Calculated properties

When the band of the Ge-H stretch of GeH2 bonded to two Si (the higher in wavenumber of 2 such; one mode per cell) at the reacting site before the step Cl* + H* → HCl(g) (with both atoms from the first of two neighbouring top atoms that aren't dimerised (SiH-Cl and GeH-H); each site atom also has an outer H) on otherwise H-passivated Si(001)-(2×1) surface (in-plane cell area of 2.4 nm²) is calculated with rev-vdW-DF2, the ⟨d⟩ of the stretching bonds is 1.539 Å.
We ran r²SCAN on an O atom (neighbours Zn at 2.00 Å (which has 4 O), In at 2.02 Å (5 O), In at 2.11 Å (6 O); 2.62 Å from the defect) at an O vacancy holding two H (charge 0; as two H on metals; the missing O was bonded to 2 In and 1 Ga; nearest metals Ga at 1.9 Å, In at 2.0 Å, In at 2.5 Å, Zn at 3.1 Å and Ga at 3.4 Å) in InGaZnO4 (amorphous, quench rate = 3 K/ps) (remark: such values missed their lab check; a learned potential made the glass) and found that its C_Q(¹⁷O) is 5.83 MHz and its EFG asymmetry parameter η is 0.53.
We ran r2SCAN on r2SCAN+rVV10 geometries on a surface Hf atom (bonded to 6 O; 0.9 Å below the adsorbate-free surface's top heavy atom) beside reacted MeOH (split into CH3O (on Hf) and H (on O)) on bare monoclinic HfO2(001) (coverage 0.95 per nm²) (remark: the surface is metastable, as it has a lower form; other products may be lower) and found that its Hf Bader charge (ground state) is 2.65 e and its net Bader charge of the core-ionized hafnium atom, core-hole charge included is 2.79 e.
When a vacancy of Si next to interstitial Li in alpha-quartz SiO2 [P3221] (charge -2, spin 1/2, about C1 symmetry, nucleus: O with 2 Si at 1.61 to 1.64 Å, 2.62 Å from the atom with the most spin) is calculated with DD-PBE0 on HSE06 geometries (remark: HSE06, which gave the structure, may spread the hole too far), the ¹⁷O hyperfine coupling (Axx + Ayy + Azz)/3 is -12.2 MHz, the electron–nuclear dipolar coupling constant T for ¹⁷O (A∥ = A_iso + 2T) is -2.39 MHz, the CQ(¹⁷O) is -5.71 MHz and the Voronoi atomic spin population ρ is 0.012 electrons.
When the reaction Hf(OtBu)4 → Hf(OtBu)3* + OtBu* (Hf(OtBu)4 = tetrakis(tert-butoxo)hafnium) at a full inhibitor layer of butanal (bound by butanal → C4H7O* + ½ H2; 3.8 per nm²), less one molecule per cell, on pristine Ru(0001) (A = 1.57 nm², P = 10 Pa) is calculated with transition-state theory on optB88-vdW//r2SCAN+rVV10 (remark: not checked against measurements; an unconfirmed saddle; the inhibitors move aside, over an unknown barrier; the product can fall back, so it assumes a further step that takes 1 s; with estimated vibrations), the lg(r_net / s⁻¹) per site, competing pathways excluded, T = 150 °C is -16.9, the lg(r_net / s⁻¹) per site, competing pathways excluded, T = 250 °C is -14.1 and the lg(r_net / s⁻¹) per site, competing pathways excluded, T = 350 °C is -12.8.
When tricarbonyl(trimethylenemethane)ruthenium adsorbed on a full inhibitor layer of diethyl sulfide (bound by Et2S → C4H9S* + ½ H2; 2.7 per nm²) on bare Cu(111) (1.48 nm² cell, gas at 10 Pa) is calculated with transition-state theory on rev-vdW-DF2//r2SCAN+rVV10 (remark: not checked against measurements; with estimated vibrations), the log10 of the equilibrium fractional coverage by the intact molecule at 250 °C, ignoring reactions is -11.4.
We ran scalar-relativistic PBE0 on an isolated neutral C–Si atom pair (lowest electronic state found, classical scattering, repulsive part of the potential, vs. center-of-mass energy) (remark: not checked against measurements) and found that its transport cross-section σtr at E = 100 eV is 1.80 Å², its transport cross-section σtr at E = 300 eV is 0.897 Å², its transport cross-section σtr at E = 1000 eV is 0.374 Å² and its transport cross-section σtr at E = 3000 eV is 0.135 Å².
When the etch step (*Cl)2(*O)3AlCl → the surface without it + AlCl3(g) (AlCl3 leaving; once the site has reacted with 3 HCl) on bare α-Al2O3(0001) (1.37 nm² cell) is calculated with HSE06-D3(BJ)//r2SCAN+rVV10 (remark: not checked against measurements), the energy of reaction with the products at infinite separation is 6.13 eV.